| compound | space group | case | functional | remark | result |
|---|---|---|---|---|---|
| GaHf2N | R-3m | - | BEEF-vdW | - | density of states within about 0.2 eV of the Fermi level 0.375 states/eV per atom; mean Fermi velocity 5.046 10⁵ m/s; Drude plasma energy (mean over directions) 4.411 eV; Drude plasma energy (in the basal plane) 4.522 eV; Drude plasma energy (along c) 4.180 eV; resistivity times mean free path, ρλ (mean over directions) 15.71 10⁻¹⁶ Ω m² |
| Ge5C3 | R3m | - | r2SCAN meta-GGA | - | energy of formation 0.52 eV/atom |
| Hg2Cd3S4Se | R3m | - | GGA-PBEsol | without LO-TO splitting | top optical phonon 288 cm-1 |
| NiCu3La6 | Amm2 | +1% uniaxial strain parallel to [010] | r2SCAN meta-GGA | - | density of states within about 0.2 eV of the Fermi level 0.965 states/eV per atom; energy relative to the unstrained cell 0.364 meV/atom; uniaxial stress, positive in tension 0.453 GPa |
| ordered Mg0.4Zn0.6S0.8Se0.2 | Imm2 | - | GGA-PBEsol | without LO-TO splitting | top optical phonon 404 cm-1 |
| Ru3PdAl4 | Pmmm | - | r2SCAN meta-GGA | - | electron-phonon coupling constant λ 0.248; electrons' mean free path at 300 K 15.89 nm |
| ScSH | P-6m2 | - | HSE06 hybrid DFT | - | energy of formation -1.54 eV/atom |
| TaPtAl2 | Cmmm | - | GGA-PBEsol | - | calculated band gap 0.00 eV |
| ordered ZnSe0.25Te0.75 | R3m | - | M06-2X | - | calculated band gap 4.27 eV |
| Ta2RuAl3 | R-3m | on the lattice of Hf2RuAl3 | DFT-LDA | - | density of states within about 0.2 eV of the Fermi level 0.761 states/eV per atom |
| AuZnKSe2 | Cmme | - | r2SCAN meta-GGA | - | static permittivity 13.6 |
| Cr2TaS6 | C2/m | - | r²SCAN+rVV10 | - | energy of formation -1.04 eV/atom |
| In2GaAlP3Bi | Cm | - | GGA-PBEsol | - | lowest optical phonon at the zone centre (negative if imaginary) 45.00 cm⁻¹ |
| InGa2Al2As5 | I-4m2 | - | SevenNet-0 (machine-learned potential) | - | bulk modulus 56 GPa |
| W3RuN4 | P3m1 | - | PET-OMat-S (machine-learned potential) | - | volume 11.8 Å³/atom |
| InVTiHfC | Pmmm | - | GGA-PBEsol | - | density of states within about 0.4 eV of the Fermi level 0.738 states/eV per atom; highest zone-centre vibration of the computed cell 685.6 cm⁻¹ |